Calculated properties

[GGA-PBE] chalcostibite copper antimony disulfide, substitutional Sn impurity at the Sb site (Sn_{Sb}), 1 in every 8 substituted: substitution energy = -0.18 eV